DFT results

Ga3BN2P2 (P3m1) was studied in PBEsol (remark: without LO-TO splitting), where its highest zone-center phonon frequency equals 867 cm-1.